DFT-HSE06 gives TaNi2Sn (Fm-3m) an elastic modulus C44 of 101.9 GPa, a Poisson's ratio (Voigt–Reuss–Hill average) of 0.355, a polycrystalline P-wave velocity of 4.875 km s⁻¹, a transverse acoustic velocity vT in polycrystalline form of 2.311 km s⁻¹ and a θD^el of 318.3 K.